Computed values

crystal; space group; system; method; remark; result; measured
In2CdGeO6; R3; neutral In-on-Ge antisite (In_Ge), 40-atom cell, from the pure elements; SevenNet-l3i5 (machine-learned potential); -; formation energy 1.6 eV; -
Fe3CrTa4; P4/mmm; neutral C in an interstitial position (C_i), 32-atom cell; r2SCAN+rVV10; -; "mean density of states in a window of roughly ±0.4 eV centred on EF 0.667 states/eV per atom; electron spin polarization in an energy window around EF 16.62 %; total spin magnetic moment of the cell 14.46 μ_B; largest on-site spin moment 1.827 μ_B"; -
In2AlTe4; I-42m; Zn substituting for In, 1 in 8; LDA; -; mean density of states in a window of roughly ±0.4 eV centred on EF 0.345 states/eV per atom; -
ScGeSe; P4/nmm; (100) surface, 11.0 Å film; HSE; -; vacuum work function 4.3 eV; -
InIr3B; R-3m; Hg at the In position (Hg_In), 1 in 7; HSE; -; mean density of states in a window of roughly ±0.4 eV centred on EF 0.308 states/eV per atom; -
CdRb2SbH; P21/m; (0 1 0) slab, 7.1 Å film; HSE; -; calculated bandgap energy 1.5 eV; -
In4Pd5Hf; P4/mmm; neutral Pd-site vacancy (V_Pd) (site 2 of 3), 40-atom cell; GGA-PBEsol; -; mean density of states in a window of roughly ±0.4 eV centred on EF 0.379 states/eV per atom; -
InAg2Au6; C2/m; (0 0 1) slab, 8.2 Å film; HISS; doubtful: it includes the strain energy of another functional's geometry; surface energy 1.2 J/m^2; -
Sn12ScLa3; P4/mmm; neutral Sn-site vacancy (V_Sn) (site 5 of 5), 32-atom cell; r²SCAN; -; mean density of states in a window of roughly ±0.4 eV centred on EF 0.530 states/eV per atom; -
GaInCu2O4; P-3m1; Si at the Ga position (Si_Ga), 1 in 4; r²SCAN; -; "unit-cell edge length a 3.128 Å; cell parameter along the c axis 11.61 Å; mean dopant–neighbour distance over the 6 closest atoms 1.863 Å; change in average atomic volume -0.365 %"; -
CoLa2Ba2Te2O12; R-3; -; GGA-PBEsol; doubtful: the gap is so narrow that the bands may be inverted; effective mass of electrons 4.31 m_0; -
Pb8S5Se3; P2/m; P at the Se position (P_Se) (site 1 of 2), 1 in 6; r²SCAN; doubtful; "total spin magnetic moment of the cell 0.333 μ_B; largest on-site spin moment 0.102 μ_B"; -
Au2GeBi2; P-1; (1 1 0) slab, 7.7 Å film; HSE12s; -; vacuum work function 4.0 eV; -
SrBa2S3; P-3m1; La at the Ba position (La_Ba), 1 in 18; HSE; doubtful: it includes the strain energy of another functional's geometry; ΔE_sub 0.2 eV; -
ZnCd2Te3; C2; (1 0 0) slab, 13.5 Å film; r²SCAN; -; electron affinity 3.8 eV; -
RhCo3Ni2; P3m1; (11-20) surface, 3.8 Å film; HSE; -; "mean density of states in a window of roughly ±0.2 eV centred on EF 0.207 states/eV per atom; electron spin polarization in an energy window around EF 26.57 %; largest on-site spin moment 2.204 μ_B"; -
Li2Ta3N5; C2/m; (110) surface, 7.7 Å film; r²SCAN; -; E_vac − E_VBM 3.0 eV; -
Pt2RhTi3; P4/mmm; -; GGA-PBEsol; -; "elastic constant C33 347.7 GPa; elastic constant C44 88.61 GPa; ν_VRH 0.337; longitudinal sound velocity vl (polycrystalline) 5.172 km s⁻¹; polycrystalline transverse sound velocity 2.562 km s⁻¹; elastic Debye temperature θD 348.7 K"; -
Ga4CoRu3La2; C222; -; r²SCAN; doubtful: the average over energy may be far from the value at the Fermi level itself, and can even change the other way; mean density of states in a window of roughly ±0.4 eV centred on EF 0.659 states/eV per atom; -
Ga2AlRu12; I4/m; -; PET-OMat-S (machine-learned potential); -; ΔEf 0.0 eV/atom; -
Zn4Pd5Sc; P4/mmm; (1 1 0) slab, 9.0 Å film; SOGGA; -; vacuum work function 4.4 eV; -
ZnPtSr; -; thin (10-10)-oriented layer, about 12 Å thick (on the ordered crystal's own axes), with Ca for the outermost Sr; GGA-PBEsol; doubtful; mean density of states in a window of roughly ±0.2 eV centred on EF 0.327 states/eV per atom; -
VMoW2O8; Cmmm; (0 1 0) slab, 6.8 Å film; HSE; doubtful; net magnetic moment μ 0.1 μB/atom; -
NiFe2Mn; P4mm; (1 1 0) slab, 5.2 Å film; GGA-PBEsol; -; largest on-site spin moment 3.628 μ_B; -
Sr4Sb2N; -; thin (100)-oriented layer, about 10 Å thick (on the ordered crystal's own axes), with Bi for the outermost Sb; BEEF-vdW; -; calculated bandgap energy 0.0 eV; -
AlGaIn2O6; R-3; -; GW (G0W0 from r2SCAN); -; calculated bandgap energy 3.8 eV; -
SnSr2O4; P42/ncm; Fe at the Sn position (Fe_Sn), 1 in 4; r2SCAN+rVV10; -; ΔE_sub 1.4 eV; -
IrNaS2; P-3m1; -; r²SCAN; -; hole effective mass (harmonic mean over directions) 0.914 m_0; -
Pd5Ag2; C2/c; (110) surface, 9.0 Å film; LDA; doubtful: it includes the strain energy of another functional's geometry; surface energy 2.1 J/m^2; -
GaZnRu2Sc4; R-3m; Sn at the Zn position (Sn_Zn), 1 in 4; r2SCAN+D3(BJ)-ATM; -; mean density of states in a window of roughly ±0.4 eV centred on EF 0.494 states/eV per atom; -
Ca2Ge3O8; C2/m; (1 1 0) slab, 15.4 Å film; r2SCAN+D3(BJ)-ATM; -; surface energy 1.1 J/m^2; -
Ge3Si2; I41/amd; (001) surface, 7.0 Å film, hydrogen-capped; HSE; -; calculated bandgap energy 2.5 eV; Si0.4Ge0.6 (alloy, amorphous): optical gap = 1.53 eV (film, hydrogenated (about 10 at.% H), E04 gap (absorption 10^4 cm-1), photothermal deflection spectroscopy)